Computed values

Crystal & Space group & Functional & Remark & Result \\
\hline
Ti3Au4N2 & P-3m1 & r2SCAN meta-GGA & with spin-orbit coupling & energy above competing phases 53 meV/atom \\
PbMg$_{2}$O$_{4}$ & P4$_{1}$22 & r2SCAN meta-GGA & with spin-orbit coupling & energy above competing phases 34 meV/atom \\
Al$_{2}$Ga$_{2}$TcRe$_{3}$Si$_{4}$ & #99 & r2SCAN meta-GGA & - & energy above competing phases 6 meV/atom \\
CoNi$_{3}$Ge$_{4}$ & Pmn2$_{1}$ & r2SCAN meta-GGA & - & energy above competing phases -2 meV/atom; states at Fermi level 0.32 per eV per atom \\
Fe5(BO3)4 & P-1 & r²SCAN+U & - & energy above competing phases 58 meV/atom \\
SrIrTlH$_{6}$ & F$\bar{4}$3m & r2SCAN meta-GGA & with spin-orbit coupling & energy above competing phases 32 meV/atom \\
rhombohedral double perovskite Ba$_{2}$BiTaO$_{6}$ & - & HSE06 hybrid DFT & with spin-orbit coupling & energy above competing phases 41 meV/atom \\
BaSr$_{2}$La$_{9}$Cu$_{6}$N$_{12}$ & Amm2 & r2SCAN meta-GGA & - & energy above competing phases 29 meV/atom; cohesive energy 5.11 eV/atom; states at Fermi level 0.19 per eV per atom \\